Computed values

1. the reaction WO2I* → WOI* + O* on Si-terminated tetragonal WSi2(112): rev-vdW-DF2 (remark: the saddle has no imaginary mode on a rigid slab) stretched W-O bond length in the TS geometry (bond breaking) 2.58 angstrom, net QTAIM charge on the adsorbate in the transition state -2.48 e, E_ZPE(TS) − E_ZPE(IS) -0.03 eV
2. WOF₄* → WF₄* + O* on W(110): rev-vdW-DF2 stretched W-O bond length in the TS geometry (bond breaking) 2.47 angstrom, abs(ν_imag) at the TS, rigid slab 26 1/cm, net QTAIM charge on the adsorbate in the transition state -1.83 e, E_ZPE(TS) − E_ZPE(IS) -0.01 eV